First-principles data

C1 In2 S1 (P3m1, No. 156), neutral S-on-In antisite defect (SIn) (4-fold site), 36-site supercell, all Δμ = 0 relative to the elemental phases | MACE-MPA-0 (machine-learned potential) | formation energy E_f -0.18 eV
Co1 Ni1 Pt1 (Imm2, No. 44), (0 1 0) surface plane, 7.3 Å slab | vdW-DF-cx (remark: doubtful: it includes the strain energy of another functional's geometry) | specific surface energy 2.88 J/m^2
P2 Ru2 Y1 (I4/mmm, No. 139) | GGA-PBE | computed band-gap energy 0.00 eV
Sb2 Se2 Te1 (R3m, No. 160), ultrathin sheet, 1-layer-thick film | LDA (remark: doubtful) | ionization energy 5.19 eV